First-principles data

According to GGA-PBEsol, MnPt4Ni4 [I4/mmm] has an atomic volume of 12.9 Å³ per atom. According to r²SCAN+rVV10, the (010) surface of PtNi2Ag3O6 [C2/m] (13.5 Å film) (remark: doubtful: it includes the strain energy of another functional's geometry) has a surface energy γ of 1.24 J/m2. According to HSE06, the (11-20) surface plane of Cu2BaSe2 [P-3m1, trigonal] (film 10.4 angstroms in thickness) has an average nearest-neighbor distance of 2.587 Å, a separation of the film's two opposite outermost atomic planes of 8.798 Å and a closest atom–atom distance of 2.376 Å. At the LDA level, MoKCs2Br6 [Fm-3m, cubic] shows a hole effective mass mh* harmonically averaged over directions of 2.598 m_e and a maximum spin magnetic moment on a single atom of 2.345 μB. According to r²SCAN+SOC, Ti2TaZn6 [P6/mmm] has an atomic volume of 14.9 Å³ per atom. At the r²SCAN level, Ga2ZrHf [I-4m2, tetragonal] shows a heat of formation of -0.67 eV per atom. According to vdW-DF3-opt2, the (110) surface of TiRhCu [I4mm] (6.7 Å film) (remark: doubtful: it includes the strain energy of another functional's geometry) has a surface energy γ of 2.03 J/m2. At the r²SCAN-L level, a N-for-C substitution (4-fold site) in GeSi3C3Sn [Amm2, orthorhombic] (on 1 of 12 sublattice sites) (remark: doubtful: it includes the strain energy of another functional's geometry) shows a ΔE_sub of -1.36 eV. According to r²SCAN+rVV10, a Sb-for-As substitution in Ni5As [C2/m, monoclinic] (on 1 of 6 sublattice sites) has a DOS within ~0.4 eV of EF of 1.251 states/eV per atom. According to r²SCAN, neutral Bi on the Ca site (next to 5 Ag, 3 Bi and 6 Ca) in BiAg3Ca4 [R-3m, rhombohedral] (pure-element reservoirs, 32-atom supercell) (remark: doubtful: it includes the strain energy of another functional's geometry) has a formation energy E_f of 1.19 eV. According to LDA, the neutral Cd vacancy (site 1 of 2) in ZnCd3S4 [Amm2, orthorhombic] (pure-element reservoirs, 32-atom supercell) (remark: doubtful: it includes the strain energy of another functional's geometry) has a formation energy E_f of 4.04 eV. According to LDA, the (010) surface of CaCuIn2 [Cmcm] (10.6 Å film) has a surface energy γ of 0.89 J/m2. At the r²SCAN level, a S-for-C substitution (site 3 of 3) in Ti8C4O3 [C2/m, monoclinic] (on 1 of 8 sublattice sites) shows a cell length a of 8.690 Å, a lattice parameter b of 8.720 Å, a c of 6.117 Å, an average distance from the impurity site to the 6 nearest atoms of 2.336 Å and a change in average atomic volume of 3.953 %. At the HSE06+D3(BJ) level, neutral H in an interstitial position in Ga2Mg2S5 [P-3m1, trigonal] (36-site supercell) shows a theoretical width of the largest electronic gap close to EF of 2.538 eV and a theoretical highest occupied to lowest unoccupied eigenvalue gap of 0.000 eV. At the LDA level, a neutral Se-on-S antisite in Mg3CdS2Se2 [Cmm2] (32-atom cell, from the pure elements) shows a formation energy E_f of 0.51 eV. At the SCAN level, neutral Al on the Ir site in Al2IrO6 [P42/mnm, tetragonal] (pure-element reservoirs, 36-atom supercell) (remark: doubtful: it includes the strain energy of another functional's geometry) shows a formation energy E_f of -3.45 eV. According to GGA-PBEsol, the (11-20) surface plane of Al2Ga2NP3 [P3m1, trigonal] (film 9.2 angstroms in thickness) has a surface energy γ of 0.44 J/m2. At the PET-OMat-S (machine-learned potential) level, NiCo4V4 [I4/mmm, tetragonal] shows a Debye temperature (elastic) of 454.4 K. According to HSE06, a neutral B-on-As antisite (site 7 of 8) in Ga6AlBAs8 [Pm] (32-atom cell, from the pure elements) (remark: doubtful: it includes the strain energy of another functional's geometry) has a formation energy E_f of 3.44 eV. According to r²SCAN, the (11-20) surface of SrCuSb [P63/mmc] (4.5 Å film) has an EA of 2.58 eV. At the HISS level, a 2D slab of SnWS2Se2 [Cm, monoclinic] (2-layer stack) (remark: doubtful) shows a work function Φ of 6.18 eV. At the r²SCAN level, a Hg-for-Cd substitution in CdBeGe2P4 [I-4, tetragonal] (on 1 of 5 sublattice sites) shows a ΔE_sub of 0.58 eV. At the HSE12s level, Al5Ni2Ti [I4/mmm, tetragonal] shows an atomic volume of 13.6 Å³ per atom. At the r²SCAN+rVV10 level, the (110) surface of Hf3Fe2Cu [P4/mmm] (4.4 Å film) shows a surface energy γ of 2.27 J/m2. At the HSE06 level, LaPd2Ga [R-3m] (remark: doubtful: it includes the strain energy of another functional's geometry) shows a heat of formation of -0.99 eV per atom. At the GGA-PBEsol level, a (100)-cut slab of InZnZr2 (thickness ≈ 11 Å, indexed as {110} in the underlying tetragonal cell, Cd substituted for the outermost In) shows an average nearest-neighbor distance of 2.952 Å, a distance between the outermost atomic planes of 8.748 Å and a separation between a replacement atom and the closest atom in the rest of the thin film of 3.026 Å. At the LDA (VWN) level, an In-for-Zn substitution (site 1 of 2) in SnZn2SiAs4 [I-4, tetragonal] (on 1 of 8 sublattice sites) shows a theoretical highest occupied to lowest unoccupied eigenvalue gap of 0.000 eV. According to r²SCAN, a neutral La vacancy in LaPdGa [P-6m2] (36-atom cell) has a mean outward displacement of first-shell atoms from the defect site of -0.036 Å and a largest atomic shift in the host crystal of 0.234 Å. According to MACE-MPA-0 (machine-learned potential), an As-for-Co substitution in L10 PtCo [P4/mmm, tetragonal] (on 1 of 16 sublattice sites) has a ΔE_sub of 0.58 eV. At the PET-MAD-S 1.6 (machine-learned potential) level, AlCu4Sc5 [P4/mmm, tetragonal] (remark: without LO-TO splitting) shows a highest optical phonon frequency at Γ of 296 cm⁻¹. At the TASK level, a Re-for-Nb substitution in wolframite-type scandium niobate (25% Re-doped) shows a total magnetization of the cell of 1.999 μB and a maximum spin magnetic moment on a single atom of 1.761 μB. At the HSE06 level, a Mn-for-Hf substitution in Pd4Pt3Hf [C2/m, monoclinic] (on 1 of 4 sublattice sites) shows a ΔE_sub of 2.71 eV.